Task: estimate the DD-r2SCANH with spin-orbit coupling result for monoclinic AcCs$_3$F$_6$ (P2$_1$/c).
Answer: excess of the least direct gap over the band gap by DD-r2SCANH 0.00 eV

Q: What does DD-r2SCANH give for Ca2SiB2O7 (P-421m)?
A: The excess of the least direct gap over the band gap by DD-r2SCANH is 0.14 eV.

Q: What does DD-r2SCANH with spin-orbit coupling give for TlGaSe2 (I4/mcm)?
A: The excess of the least direct gap over the band gap by DD-r2SCANH is 0.00 eV.

Q: What does DD-r2SCANH with spin-orbit coupling give for tetragonal ordered ZnSe$_{0.5}$S$_{0.5}$ (P$\bar{4}$m2)?
A: The excess of the least direct gap over the band gap by DD-r2SCANH is 0.00 eV.

Q: What does DD-r2SCANH give for monoclinic Na$_2$Ti$_3$O$_7$ (sodium trititanate) (P2$_1$/m)?
A: The excess of the least direct gap over the band gap by DD-r2SCANH is 0.03 eV.

Task: estimate the DD-r2SCANH with spin-orbit coupling result for N2SeS2O2 (C2/c).
Answer: excess of the least direct gap over the band gap by DD-r2SCANH 0.02 eV

Q: What does DD-r2SCANH with spin-orbit coupling give for monoclinic SnHfO$_4$ (P2/c)?
A: The excess of the least direct gap over the band gap by DD-r2SCANH is 0.04 eV.

Q: What does DD-r2SCANH with spin-orbit coupling give for orthorhombic Hg$_2$MoO$_6$Se (Pbcm)?
A: The excess of the least direct gap over the band gap by DD-r2SCANH is 0.06 eV.

Q: What does DD-r2SCANH give for monoclinic Er$_3$OS$_2$F$_3$ (Cc) (remark: 4f levels left out)?
A: The excess of the least direct gap over the band gap by DD-r2SCANH is 0.00 eV.

Task: estimate the DD-r2SCANH with spin-orbit coupling result for trigonal SrSiTeO$_6$ (P312).
Answer: excess of the least direct gap over the band gap by DD-r2SCANH 0.16 eV

Task: estimate the DD-r2SCANH with spin-orbit coupling result for CuCdGaS3 (C2221).
Answer: excess of the least direct gap over the band gap by DD-r2SCANH 0.00 eV

Q: What does DD-r2SCANH with spin-orbit coupling give for Sr3Ga2O6 (I4/mmm)?
A: The excess of the least direct gap over the band gap by DD-r2SCANH is 0.68 eV.